| formula | case | functional | average bond length for the stretching mode [Å] |
|---|---|---|---|
| SiO₂(101) (α-cristobalite, 4.9 single silanols/nm²) | band of the C-H stretch of CH2 bonded to C and N (the lower in wavenumber of 2 such; one mode per cell) at the reacting site before the step O-Hf(NEtMe)(OH)2* + H2O → O-Hf(OH)3* + HNEtMe (earlier: Hf(NEtMe)4 binds at O-H and loses NEtMe as HNEtMe, then H2O replaces the grafted group's NEtMe with OH, releasing HNEtMe (twice)), lateral cell size 1.6 nm² | PBEsol | 1.113 |